## GaN(0001) with its top Ga layer fully capped by OH and H$_2$O in a 3:1 ratio, Cl atom (in Cl5Si2; bonded to Si; one of 5 alike) of the adsorbed product of the step O-H* + Si2Cl6 → O-Si(SiCl3)Cl2* + HCl (SiCl3 = trichlorosilyl), surface coverage 0.95 nm⁻²
r²SCAN ΔSCF on r²SCAN+rVV10 geometries results
remark: its lab check passed, but had no case like this; the slab has an unscreened polarization field; the surface is metastable, as it has a lower form; the slab's own field lowers the top's lines by roughly 0.2 eV against the substrate's; the product may have lower forms
Cl 2p3/2 binding energy (referenced to the vacuum level of the adsorbate-free surface, calibrated to one measured line): 204.71 eV

## amorphous indium gallium oxide with an atomic In:Ga ratio of 2:1, O atom (neighbours In at 2.06 Å (which has 5 O), In at 2.15 Å (6 O), In at 2.28 Å (6 O), In at 2.42 Å (6 O)), quenched structure 8, no defects, broadening of 1 eV, energy axis shifted so the ZnO peak matches experiment
r²SCAN with half a core hole results
remark: not checked against measurements; a learned potential made the glass
maximum cross-section σ$_{max}$ of the 1st of 4 O K-edge absorption peaks: 1.61 Mb
cross section at the 2nd of 4 maxima in the O K-edge NEXAFS: 0.67 Mb
O K-edge XANES intensity at the top of peak 3 of 4 (as a cross section): 0.72 Mb
oxygen K-edge X-ray absorption cross section at peak 4 of 4: 0.69 Mb